* amorphous InGaZnO4 (a-InGaZnO4), O atom (neighbours Ga at 1.87 Å (which has 4 O), Ga at 1.96 Å (5 O), Ga at 2.02 Å (6 O), In at 2.21 Å (6 O)), quenched, defect-free, sample ID 4, 1 eV broadening applied, energy calibrant: measured ZnO peak: r2SCAN with half a core hole (remark: such values missed their lab check; a learned potential made the glass) photon energy at which the O K-edge absorption cross section first reaches 0.25 Mb 532.73 eV, O K-edge XAS centroid (528–548 eV) 539.61 eV, E_peak (O K-edge XAS, peak 1 of 3) 535.8 eV, energy of the 2nd of 3 peaks in the O K-edge XANES 541.3 eV, oxygen K-edge NEXAFS peak position (3rd peak out of 3) 546.1 eV